Pt2B(0001)/ThTe(110) stack
functional: r²SCAN+rVV10
ideal work of separation (W_sep): 3.03 J m-2
minimum atom–atom distance between film and substrate: 2.75 Å
contact potential difference Φ(Pt2B) − Φ(ThTe): 2.75 eV

Pt2Si on 6H-SiC(0001)
functional: r2SCAN meta-GGA
interfacial energy γ: 1.47 J m-2